Computed values

We ran DFT (r2SCAN) on hexagonal SrHfZn$_{4}$ (P6/mmm, #191) and found that its nearest-neighbour Zn–Zn distance is 2.52 Å, its Hf–Zn nearest-neighbor distance is 2.87 Å and its Sr–Zn nearest-neighbor distance is 3.44 Å. We ran DFT (r2SCAN) on monoclinic RbSeO$_{2}$Cl (P2$_{1}$/m, #11) and found that its Se–O nearest-neighbor distance is 1.64 Å, its Se–Cl nearest-neighbor distance is 2.54 Å and its Rb–O nearest-neighbor distance is 3.02 Å.